alpha-Al2O3 [R-3c], Mn substituting for Al, 1 in 16 | DFT (PBEsol) | net spin magnetic moment per cell 4 Bohr magnetons | largest atomic spin magnetic moment 3.580 Bohr magnetons
RbSb [P212121], Sn substituting for Sb (7-fold site), 1 in 16 | r²SCAN+rVV10 | net spin magnetic moment per cell 1 Bohr magnetons | largest atomic spin magnetic moment 0.250 Bohr magnetons
CFe₆Si₂ [P6̄2m], arsenic dopant on a silicon site, 1 in 6 | HSE12s | net spin magnetic moment per cell 57.2 Bohr magnetons | largest atomic spin magnetic moment 3.357 Bohr magnetons
AlCuSSe [Cc], tin dopant on an aluminum site, 1 in 10 | DFT (r2SCAN) | net spin magnetic moment per cell 1 Bohr magnetons | largest atomic spin magnetic moment 0.156 Bohr magnetons
Si₉Sn [I4̄], neutral silicon interstitial, 30-atom cell | MS1 (remark: doubtful: the moment doesn't fit the electron count, so bands are partly filled on this k-mesh) | net spin magnetic moment per cell 0.591 Bohr magnetons | largest atomic spin magnetic moment 0.075 Bohr magnetons
O₄Sn₂Ti [P4₂/mbc], nickel dopant on a tin site, 1 in 8 | DFT (PBEsol) (remark: doubtful: the moment doesn't fit the electron count, so bands are partly filled on this k-mesh) | net spin magnetic moment per cell 1.892 Bohr magnetons | largest atomic spin magnetic moment 1.343 Bohr magnetons
Ba₂Bi₂O₂Se₃ [C2/m], tin dopant on a bismuth site, 1 in 6 | BEEF-vdW (remark: doubtful: the moment doesn't fit the electron count, so bands are partly filled on this k-mesh) | net spin magnetic moment per cell 0.746 Bohr magnetons | largest atomic spin magnetic moment 0.148 Bohr magnetons
ClLi₄N [C2/m], cobalt dopant on a lithium site (6-fold site), under -1.5% of biaxial strain in the (10-10) plane (on the ordered crystal's own axes), 1 in 16 | BLYP | net spin magnetic moment per cell 2 Bohr magnetons | largest atomic spin magnetic moment 1.578 Bohr magnetons